1. orthorhombic Cr3C2 (001)/orthorhombic BiInO3 (100) interface: r2SCAN+rVV10 shortest film–substrate distance 1.90 Å, potential step due to the interface dipole 0.326 eV
2. vanadium diarsenide (VAs2) in C2/m: DFT-r2SCAN magnetic moment 0.00 Bohr magnetons per atom